Computed values

At the DFT (r2SCAN) level, BaCaB4C4 (P2/c) shows an E_form of -0.32 eV atom⁻¹.
At the r²SCAN+U level, NiIn2GeO6 (R3) shows an E_form of -1.76 eV atom⁻¹.
At the DFT (r2SCAN) level, Ti5Mo2 (R-3m) shows an E_form of -0.03 eV atom⁻¹.
At the r²SCAN+rVV10 level, TiPt3Sb5 (P21) shows an E_form of -0.53 eV atom⁻¹.
At the r²SCAN+U+rVV10 level, MnNbP2O6 (P-1) shows an E_form of -2.33 eV atom⁻¹.
According to DFT (r2SCAN), Ba5CuC2O2 (Pm) has an E_form of -1.11 eV atom⁻¹.
At the DFT (r2SCAN) level, La2Mg3N4 (P21/c) shows an E_form of -1.10 eV atom⁻¹.
According to r²SCAN+rVV10, CsNdCdTe3 (Cmcm) has an E_form of -1.32 eV atom⁻¹.
As measured, AgCl (Fm-3m) has a formation enthalpy of -127 kJ/mol (298.15 K). At the r²SCAN+rVV10 level, chlorargyrite (silver chloride) shows an E_form of -0.67 eV atom⁻¹.
At the r²SCAN+U level, CaNiScO4 (P-1) shows an E_form of -2.70 eV atom⁻¹.
According to DFT (r2SCAN), Th2IrS (I41/amd) has an E_form of -1.58 eV atom⁻¹.
At the r²SCAN+rVV10 level, K3Mn5Al2Ti2O18 (P1) shows an E_form of -2.55 eV atom⁻¹.